First-principles data

- rock-salt SnTe [Fm-3m], neutral Cu_{i}, 32-atom cell, Te-rich: DFT-PBE defect formation energy 1.10 eV
- GeHfO8Sn2 [Pm], neutral Va_{Sn} (site 1 of 2), 24-atom cell, from the pure elements: MACE-MPA-0+D3(BJ) (machine-learned potential) defect formation energy 11.75 eV